NaAlF4 (space group P21/m) was studied in DFT (r2SCAN), where its electronic dielectric constant equals 1.89, its lowest optic-mode frequency ω_opt,min equals 53 cm-1, its maximum phonon frequency ω_max at Γ (with NAC) equals 833 cm-1 and its 1/ε∞ − 1/ε_0 equals 0.402.

cubic Pd3ScH (space group Pm-3m, no. 221) was studied in DFT (r2SCAN), where its line resistivity at 8 nm linewidth and 300 K (square cross-section, r2SCAN) equals 63.7 μΩ-cm.